Simulation summary

| compound | space group | system | method | remark | result |
|---|---|---|---|---|---|
| lanthanum copper oxytelluride | P4/nmm, No. 129 | - | SevenNet-0 (machine-learned potential) | without LO-TO splitting | highest Γ-point phonon frequency 419 cm⁻¹ |
| ZrVCu | Imma, No. 74 | on the lattice of ZrVIr | SCAN | doubtful: the cells may be in different spin or electronic states, so their differences needn't come from the stated change | density of states N(E) averaged over approximately E$_F$ ± 0.2 eV 0.863 states/eV per atom |
| TaW$_3$Ru$_2$ | Cmm2, No. 35 | - | SOGGA | - | ΔH$_f$ 0.1 eV/atom |
| Mg$_3$HgTe$_4$ | P$\bar{4}$3m, No. 215 | at 8 GPa | DFT (r2SCAN) | - | average volume per atom 29 Å³/atom |
| Cs2RbAsF6 | Fm-3m | - | DD-RSH-CAM | - | calculated direct gap E$_g$,dir 8.380 eV |
| YGaOSe2 | P4/nmm | - | DFT (PBEsol) | - | effective mass of electrons 0.71 mₑ |
| InAl4SbP4 | Cm | - | DFT (r2SCAN) | - | total (electronic + ionic) dielectric constant 11 |
| Ca$_2$GaAl | R3m, No. 160 | - | HSE06+D3(BJ) | doubtful: differences from other cells or methods may come from unequal k-meshes, smearings or other settings | lowest zone-center optical phonon frequency (negative if imaginary) 74.94 cm⁻¹ |
| SrVAsO6 | P312 | - | hybrid DFT (HSE06) | without LO-TO splitting | highest Γ-point phonon frequency 760 cm⁻¹ |
| Cr$_6$PdPtN$_2$ | Fm$\bar{3}$m, No. 225 | - | HSE12s | - | average volume per atom 11 Å³/atom |
| TiW$_2$Pt$_2$Al$_3$ | P4mm, No. 99 | - | r2SCAN+SOC | - | ΔH$_f$ -0.4 eV/atom |
| YScSbAsO$_8$ | I$\bar{4}$m2, No. 119 | - | DFT (PBEsol) | - | average volume per atom 13 Å³/atom |
| GaAlN$_2$ | P$\bar{4}$m2, No. 115 | +1.6% biaxial strain in the (001) plane, other dimensions held | DFT (r2SCAN) | - | strain energy 7.357 meV/atom; average in-plane stress (tensile positive) 6.805 GPa |
| MgHgSn$_2$As$_3$P | P1, No. 1 | - | DFT (r2SCAN) | - | ΔH$_f$ -0.2 eV/atom |
| SnSTe | P63mc | +2% uniaxial strain along [1-100], other dimensions held | HSE06+D3(BJ) | - | lowest zone-center optical phonon frequency (negative if imaginary) 30.00 cm⁻¹ |
| LuCoSi | P4/nmm, No. 129 | - | hybrid DFT (HSE06) | - | density of states N(E) averaged over approximately E$_F$ ± 0.2 eV 0.287 states/eV per atom |